First-principles data

InGaZnO4 in a low-density amorphous state at 5.24 g/cm³, O atom (bonded to 1 In, 1 Ga and 1 Zn; to 2 In, 1 Ga and 1 Zn without the defect; 2.63 Å from the defect) at an O vacancy holding two H (charge +2; as one H on metal and a hydroxyl; the missing O was bonded to 2 In and 2 Zn; nearest metals Zn at 1.9 Å, Zn at 2.0 Å, In at 2.3 Å, In at 2.7 Å and Ga at 3.5 Å) / LAK on r2SCAN geometries (remark: such values missed their lab check; a learned potential made the glass) / oxygen-17 quadrupolar coupling C_Q: 3.66 MHz